DFT results

Within PBEsol, Ga3GdO6 (space group Cm) is found to have a theoretical density of 6.345 g/cm3, a mean nearest-neighbor separation of 1.902 Å, an a-axis lattice constant of 12.63 Å, a b-axis lattice constant of 3.232 Å, a unit-cell parameter c of 6.035 Å and a lattice angle β of the conventional cell of 100.7 degrees.